Simulation summary

amorphous In-Ga-Zn-O (In:Ga:Zn = 3:2:1), In atom (neighbours O at 2.07, 2.10, 2.11, 2.11 and 2.26 Å; nearest metal Ga at 2.91 Å; 2.33 Å from the defect) at an O vacancy (charge +2; the missing O was bonded to 4 In; nearest metals In at 2.3 Å, In at 2.5 Å, In at 2.6 Å, In at 2.9 Å and In at 3.2 Å) by r²SCAN (remark: not checked against measurements; a learned potential made the glass; without the cell's charged background, about 0.2 eV higher per unit of positive charge; with the core hole its sign may differ) → initial-state In 1s binding-energy shift (relative to its element's mean in the defect-free film) 0.50 eV, initial-state In 1s binding-energy shift (relative to the same atom without the defect) 0.92 eV
initially bare Ru(10-10), then modified (added O: 13.1 per nm²), recoil ejection of O from the surface, kick along the outward normal to the O atom, which has 2 O-Ru bonds to the surface and is outermost, 0.92 nm² cell at 0 K by r²SCAN+rVV10 on r²SCAN geometries (remark: the same calculation in r2SCAN missed its lab check on differences between elements' cohesive energies) → frozen-atom removal energy (to take neutral O far away with every atom frozen) 4.92 eV
BP (F-43m) with Be replacing 1.56% of the B atoms (6.7×10²⁰ cm⁻³), periodic array of neutral dopants, at the undoped r2SCAN lattice, no spin-orbit coupling by r²SCAN (remark: not checked against measurements) → shift of the valence band edge on doping (aligned at the host's cores) 0.105 eV, spectral weight kept by the valence band edge 94 %, share of the valence band edge on Be 2.2 %, shift of the conduction band edge on doping (aligned at the host's cores) 0.044 eV, spectral weight kept by the conduction band edge 99 %, share of the conduction band edge on Be 0.4 %
alpha-quartz SiO2 (P3221), C on Si's site next to Ge on Si's site, net spin 0 μB at charge 0 and 1 μB at charge -1 by r²SCAN (remark: one charge is never the lowest (negative U); from an extrapolated curve; such values missed their lab check) → relaxation energy (charge -1, from the geometry of charge 0) 2.64 eV
silicon (P63/mmc, no. 194), mode I cleavage on (10-10), hexagonal-diamond structure, cut between atomic planes 2.21 Å apart by r²SCAN → traction (at a rigid opening of 0.15 Å) 12.4 GPa, traction (at a rigid opening of 0.3 Å) 19.2 GPa, traction (at a rigid opening of 0.45 Å) 22.5 GPa, traction (at a rigid opening of 0.6 Å) 23.5 GPa, traction (at a rigid opening of 0.8 Å) 22.6 GPa, traction (at a rigid opening of 1.05 Å) 18.5 GPa
freestanding (-111)-oriented monoclinic HfO2 (P21/c) thin film with a thickness of 6 cation layers, with 2 H2O taken up on each face, doped with 2 N for O and 1 O vacancy per 44 Å² cell, dopants in the second cation layer by one-shot HSE06 on r²SCAN+rVV10 orbitals and geometries (remark: not checked against measurements; sensitive to the arrangement of H; the k-mesh can miss a band edge) → ionisation energy (face near the dopants) 7.05 eV, ionisation energy (far face) 6.73 eV, electron affinity (face near the dopants) 2.50 eV, electron affinity (far face) 2.18 eV, calculated band gap (counting any surface states) 4.55 eV
Si–Ge bond cleavage in Si(OH)2F-GeH3 (a cluster model of SiGe) by OH⁻ in aqueous solution, 3 further explicit waters, etchant at 1 mol/L, associative path by ωB97M-V/SMD//B3LYP-D4 (remark: this method missed its lab check) → Gibbs energy of the reactant complex relative to the separated reactants (25 °C) -23.0 kJ/mol, Gibbs energy of the first transition state relative to the separated reactants (Si-O forms, 25 °C) 28.4 kJ/mol, Gibbs energy of the first intermediate relative to the separated reactants (adduct, 25 °C) -25.1 kJ/mol, Gibbs energy of the second transition state relative to the separated reactants (Si-Ge breaks, 25 °C) -18.2 kJ/mol, Gibbs energy of the second intermediate relative to the separated reactants (with the bond broken and a new group on the center, 25 °C) -49.7 kJ/mol, Gibbs energy of the third transition state relative to the separated reactants (H transfer, 25 °C) -32.9 kJ/mol
an O vacancy with added 2 H near the interface of amorphous HfO2 on amorphous InGaZnO4, 2.0 Å into the amorphous InGaZnO4 from interface 2 by HSE06 (remark: one site in one model; a nearby site is lower; a lower state of another sort isn't counted; a lower structure may be missing; the passivant doesn't stay bonded at the defect; not checked against measurements) → passivation reaction energy (negative if exothermic) exchanging atoms with H2 molecules (Fermi level at mid-gap of amorphous InGaZnO4) -3.44 eV
the gas-phase abstraction Co(acac)2 + O → Co(CH3C(O)CHC(CH2)O)(acac) + OH, acac: acetylacetonate by PW6B95-D3(BJ)//ωB97X-D3(BJ) (remark: the same calculation in ωB97M-V missed its lab check on transition metals' reaction enthalpies) → reaction enthalpy at 298 K -40.3 kJ/mol
amorphous In-Ga-Zn oxide (In:Ga:Zn = 2:3:1), O atom (bonded to 1 In and 2 Ga; 3.17 Å from the defect) at an O vacancy (charge +2; the missing O was bonded to 1 In and 2 Ga; nearest metals Ga at 1.9 Å, Ga at 2.3 Å, In at 2.5 Å, In at 3.0 Å and Ga at 3.2 Å) by LAK on r²SCAN geometries (remark: such values missed their lab check; a learned potential made the glass) → quadrupole coupling C_Q of ¹⁷O 4.43 MHz
CH2 adsorbed on the Mo(110) surface precovered with 6.2 × 10^14 Br atoms/cm², 1.12 nm² cell by RPBE//rev-vdW-DF2 (remark: the same calculation in rev-vdW-DF2 missed its lab check on clean surfaces) → formation energy (against CH4(g) and H2(g)) 0.94 eV, change in adsorption energy from the clean surface (positive if weaker) 0.23 eV
Ti_Ni substitutional defect in amorphous Ni55W45, mean over sites by PBEsol on r²SCAN geometries (remark: not checked against measurements; a learned potential made the glass; only 2 sites gave a value; sites were chosen for an easy hop of the host's atom) → binding energy to a neighbouring Ni vacancy (positive if they attract) 0.00 eV